monoclinic Hf2 Nb1 S8 Zr1 in Pm, 2D sheet, 1 layer by vdW-DF3-opt2 → computed Eg 0.00 eV
monoclinic Mg1 Te4 Y2 in C2/m, (010) surface plane, 4.3 Å film by hybrid DFT (HSE06) → computed Eg 2.92 eV
monoclinic Cs2 Pb1 Sn2 Te4 in C2/m by DFT (r2SCAN) → computed Eg 0.91 eV
tetragonal Ga2 Hf1 Y2 in P4/mbm, (100) surface plane, 7.3 Å film by HSE12s → computed Eg 0.00 eV